Relaxed structures from a DFT study of CH3C adsorbed on Al-terminated D023-ZrAl3(110)

They can include metastable forms and reference structures, such as a clean host or a free molecule. Learned potentials proposed many of the starting structures, and made any amorphous part.

A slab (Al66C2H3Zr18), relaxed in rev-vdW-DF2 with the first 48 atoms held:
89
Lattice="12.1265 0 0 -0.2084 12.1247 0 0 0 25" pbc="T T F"
Al 6.063 0 6
Al 0.993 1.01 6
Al 8.05 2.021 6
Al 2.979 3.031 6
Al 10.036 4.042 6
Al 4.966 5.052 6
Al -0.104 6.062 6
Al 6.952 7.073 6
Al 1.882 8.083 6
Al 8.938 9.094 6
Al 3.869 10.104 6
Al 10.925 11.114 6
Al 3.529 0.505 7.417
Zr 10.662 1.439 7.417
Zr 5.437 2.602 7.417
Al 0.444 3.537 7.417
Al 7.502 4.546 7.417
Zr 2.508 5.481 7.417
Zr 9.41 6.644 7.417
Al 4.416 7.579 7.417
Al 11.474 8.588 7.417
Zr 6.481 9.523 7.417
Zr 1.256 10.685 7.417
Al 8.389 11.62 7.417
Al 6.063 0 8.834
Al 0.993 1.01 8.834
Al 8.05 2.021 8.834
Al 2.979 3.031 8.834
Al 10.036 4.042 8.834
Al 4.966 5.052 8.834
Al -0.104 6.062 8.834
Al 6.952 7.073 8.834
Al 1.882 8.083 8.834
Al 8.938 9.094 8.834
Al 3.869 10.104 8.834
Al 10.925 11.114 8.834
Zr 3.451 0.581 10.25
Al 10.584 1.516 10.25
Al 5.515 2.525 10.25
Zr 0.522 3.46 10.25
Zr 7.423 4.623 10.25
Al 2.43 5.558 10.25
Al 9.488 6.567 10.25
Zr 4.495 7.502 10.25
Zr 11.396 8.665 10.25
Al 6.403 9.599 10.25
Al 1.334 10.608 10.25
Zr 8.467 11.543 10.25
Al 6.071 0.007 11.579
Al 8.057 2.023 11.582
Al 10.033 4.034 11.582
Al 12.015 6.054 11.579
Al 1.881 8.085 11.645
Al 3.866 10.106 11.645
Al 1.013 1.016 11.719
Al 2.966 3.014 11.72
Al 4.977 5.071 11.714
Al 6.933 7.061 11.714
Al 8.956 9.107 11.72
Al 10.92 11.094 11.719
Zr 5.46 2.614 13.038
Zr 2.496 5.486 13.043
Zr 9.399 6.621 13.038
Zr 6.476 9.535 13.043
Zr 10.667 1.435 13.05
Zr 1.313 10.629 13.156
Al 3.502 0.587 13.362
Al 0.514 3.463 13.403
Al 7.436 4.611 13.422
Al 4.477 7.519 13.351
Al 11.392 8.613 13.362
Al 8.465 11.551 13.403
Al 6.087 0.041 14.229
Al 8.062 2.021 14.235
Al 10.036 4.029 14.235
Al 11.982 6.038 14.229
Al 1.859 7.929 14.377
Al 4.022 10.13 14.377
Al 1.036 1.023 14.533
Al 2.982 3.029 14.529
Al 4.968 5.08 14.544
Al 6.924 7.07 14.544
Al 8.941 9.091 14.529
Al 10.913 11.071 14.533
C 2.247 9.711 15.103
C 1.885 10.067 16.541
H 0.814 9.879 16.75
H 2.054 11.141 16.751
H 2.466 9.495 17.286

A slab (Al66C2H3Zr18), relaxed in rev-vdW-DF2 with the first 48 atoms held:
89
Lattice="12.1265 0 0 -0.2084 12.1247 0 0 0 25" pbc="T T F"
Al 6.063 0 6
Al 0.993 1.01 6
Al 8.05 2.021 6
Al 2.979 3.031 6
Al 10.036 4.042 6
Al 4.966 5.052 6
Al -0.104 6.062 6
Al 6.952 7.073 6
Al 1.882 8.083 6
Al 8.938 9.094 6
Al 3.869 10.104 6
Al 10.925 11.114 6
Al 3.529 0.505 7.417
Zr 10.662 1.439 7.417
Zr 5.437 2.602 7.417
Al 0.444 3.537 7.417
Al 7.502 4.546 7.417
Zr 2.508 5.481 7.417
Zr 9.41 6.644 7.417
Al 4.416 7.579 7.417
Al 11.474 8.588 7.417
Zr 6.481 9.523 7.417
Zr 1.256 10.685 7.417
Al 8.389 11.62 7.417
Al 6.063 0 8.834
Al 0.993 1.01 8.834
Al 8.05 2.021 8.834
Al 2.979 3.031 8.834
Al 10.036 4.042 8.834
Al 4.966 5.052 8.834
Al -0.104 6.062 8.834
Al 6.952 7.073 8.834
Al 1.882 8.083 8.834
Al 8.938 9.094 8.834
Al 3.869 10.104 8.834
Al 10.925 11.114 8.834
Zr 3.451 0.581 10.25
Al 10.584 1.516 10.25
Al 5.515 2.525 10.25
Zr 0.522 3.46 10.25
Zr 7.423 4.623 10.25
Al 2.43 5.558 10.25
Al 9.488 6.567 10.25
Zr 4.495 7.502 10.25
Zr 11.396 8.665 10.25
Al 6.403 9.599 10.25
Al 1.334 10.608 10.25
Zr 8.467 11.543 10.25
Al 6.065 0.001 11.581
Al 8.074 2.017 11.596
Al 10.04 4.017 11.596
Al 12.021 6.061 11.581
Al 1.872 8.105 11.595
Al 3.846 10.114 11.595
Al 1.014 1.032 11.738
Al 2.98 3.032 11.721
Al 4.98 5.071 11.711
Al 6.934 7.059 11.711
Al 8.937 9.093 11.721
Al 10.904 11.093 11.738
Zr 5.488 2.605 13.03
Zr 2.501 5.529 13.034
Zr 9.408 6.592 13.03
Zr 6.433 9.529 13.034
Zr 10.701 1.401 13.153
Zr 1.186 10.754 13.21
Al 3.525 0.589 13.324
Al 0.501 3.549 13.325
Al 11.39 8.59 13.324
Al 8.378 11.562 13.325
Al 7.451 4.596 13.418
Al 4.454 7.542 13.418
Al 6.058 0.006 14.253
Al 8.065 2.013 14.256
Al 10.044 4.027 14.256
Al 12.016 6.068 14.253
Al 1.854 8.106 14.256
Al 3.845 10.132 14.256
Al 1.202 1.259 14.514
Al 3.053 3.105 14.523
Al 4.982 5.077 14.528
Al 6.927 7.056 14.528
Al 8.867 9.019 14.524
Al 10.68 10.902 14.514
C 0.085 11.837 15.204
C 0.28 11.645 16.726
H 0.075 10.606 17.04
H 1.315 11.867 17.04
H 11.952 0.172 17.319

A slab (Al66C2H3Zr18), relaxed in rev-vdW-DF2 with the first 48 atoms held:
89
Lattice="12.1265 0 0 -0.2084 12.1247 0 0 0 25" pbc="T T F"
Al 6.063 0 6
Al 0.993 1.01 6
Al 8.05 2.021 6
Al 2.979 3.031 6
Al 10.036 4.042 6
Al 4.966 5.052 6
Al -0.104 6.062 6
Al 6.952 7.073 6
Al 1.882 8.083 6
Al 8.938 9.094 6
Al 3.869 10.104 6
Al 10.925 11.114 6
Al 3.529 0.505 7.417
Zr 10.662 1.439 7.417
Zr 5.437 2.602 7.417
Al 0.444 3.537 7.417
Al 7.502 4.546 7.417
Zr 2.508 5.481 7.417
Zr 9.41 6.644 7.417
Al 4.416 7.579 7.417
Al 11.474 8.588 7.417
Zr 6.481 9.523 7.417
Zr 1.256 10.685 7.417
Al 8.389 11.62 7.417
Al 6.063 0 8.834
Al 0.993 1.01 8.834
Al 8.05 2.021 8.834
Al 2.979 3.031 8.834
Al 10.036 4.042 8.834
Al 4.966 5.052 8.834
Al -0.104 6.062 8.834
Al 6.952 7.073 8.834
Al 1.882 8.083 8.834
Al 8.938 9.094 8.834
Al 3.869 10.104 8.834
Al 10.925 11.114 8.834
Zr 3.451 0.581 10.25
Al 10.584 1.516 10.25
Al 5.515 2.525 10.25
Zr 0.522 3.46 10.25
Zr 7.423 4.623 10.25
Al 2.43 5.558 10.25
Al 9.488 6.567 10.25
Zr 4.495 7.502 10.25
Zr 11.396 8.665 10.25
Al 6.403 9.599 10.25
Al 1.334 10.608 10.25
Zr 8.467 11.543 10.25
Al 6.065 0.001 11.581
Al 8.074 2.017 11.596
Al 10.04 4.017 11.596
Al 12.021 6.061 11.581
Al 1.872 8.105 11.595
Al 3.847 10.114 11.594
Al 1.014 1.031 11.739
Al 2.98 3.032 11.721
Al 4.98 5.07 11.711
Al 6.934 7.059 11.711
Al 8.938 9.093 11.721
Al 10.904 11.093 11.738
Zr 5.489 2.605 13.03
Zr 2.501 5.528 13.034
Zr 9.408 6.592 13.03
Zr 6.434 9.529 13.034
Zr 10.7 1.402 13.151
Zr 1.187 10.753 13.208
Al 3.525 0.588 13.324
Al 0.502 3.548 13.326
Al 11.39 8.59 13.323
Al 8.379 11.562 13.326
Al 7.451 4.596 13.418
Al 4.455 7.541 13.418
Al 6.058 0.005 14.253
Al 8.065 2.013 14.256
Al 10.044 4.026 14.256
Al 12.017 6.067 14.253
Al 1.855 8.105 14.256
Al 3.846 10.131 14.256
Al 1.201 1.257 14.516
Al 3.053 3.103 14.524
Al 4.982 5.077 14.528
Al 6.928 7.056 14.528
Al 8.868 9.019 14.523
Al 10.682 10.902 14.515
C 0.092 11.828 15.206
C 0.294 11.626 16.724
H 0.083 10.586 17.034
H 1.332 11.839 17.034
H 11.974 0.154 17.324

A slab (Al66C2H3Zr18), relaxed in rev-vdW-DF2 with the first 48 atoms held:
89
Lattice="12.1265 0 0 -0.2084 12.1247 0 0 0 25" pbc="T T F"
Al 6.063 0 6
Al 0.993 1.01 6
Al 8.05 2.021 6
Al 2.979 3.031 6
Al 10.036 4.042 6
Al 4.966 5.052 6
Al -0.104 6.062 6
Al 6.952 7.073 6
Al 1.882 8.083 6
Al 8.938 9.094 6
Al 3.869 10.104 6
Al 10.925 11.114 6
Al 3.529 0.505 7.417
Zr 10.662 1.439 7.417
Zr 5.437 2.602 7.417
Al 0.444 3.537 7.417
Al 7.502 4.546 7.417
Zr 2.508 5.481 7.417
Zr 9.41 6.644 7.417
Al 4.416 7.579 7.417
Al 11.474 8.588 7.417
Zr 6.481 9.523 7.417
Zr 1.256 10.685 7.417
Al 8.389 11.62 7.417
Al 6.063 0 8.834
Al 0.993 1.01 8.834
Al 8.05 2.021 8.834
Al 2.979 3.031 8.834
Al 10.036 4.042 8.834
Al 4.966 5.052 8.834
Al -0.104 6.062 8.834
Al 6.952 7.073 8.834
Al 1.882 8.083 8.834
Al 8.938 9.094 8.834
Al 3.869 10.104 8.834
Al 10.925 11.114 8.834
Zr 3.451 0.581 10.25
Al 10.584 1.516 10.25
Al 5.515 2.525 10.25
Zr 0.522 3.46 10.25
Zr 7.423 4.623 10.25
Al 2.43 5.558 10.25
Al 9.488 6.567 10.25
Zr 4.495 7.502 10.25
Zr 11.396 8.665 10.25
Al 6.403 9.599 10.25
Al 1.334 10.608 10.25
Zr 8.467 11.543 10.25
Al 6.056 0.004 11.581
Al 8.043 2.005 11.577
Al 10.051 4.049 11.577
Al 12.018 6.069 11.581
Al 1.887 8.075 11.586
Al 3.877 10.1 11.586
Al 1.001 1.021 11.721
Al 2.965 3.021 11.715
Al 8.948 9.108 11.715
Al 10.914 11.107 11.721
Al 4.988 5.064 11.761
Al 6.94 7.05 11.762
Zr 10.637 1.464 13.039
Zr 5.426 2.571 13.036
Zr 2.491 5.484 13.043
Zr 9.441 6.655 13.036
Zr 6.478 9.539 13.043
Zr 1.275 10.666 13.054
Al 4.429 7.567 13.258
Al 3.468 0.549 13.392
Al 0.489 3.472 13.412
Al 11.428 8.648 13.392
Al 8.455 11.576 13.412
Al 7.337 4.708 13.677
Al 6.072 0.008 14.226
Al 8.026 2.063 14.225
Al 9.994 4.064 14.225
Al 12.014 6.054 14.226
Al 1.866 8.075 14.256
Al 3.877 10.12 14.256
Al 0.987 1.011 14.526
Al 2.944 2.967 14.531
Al 9.002 9.13 14.531
Al 10.925 11.12 14.526
Al 4.717 5.086 14.712
Al 6.916 7.319 14.714
C 6.417 5.611 15.475
C 7.037 4.991 16.716
H 6.872 3.899 16.778
H 8.129 5.156 16.776
H 6.598 5.431 17.629
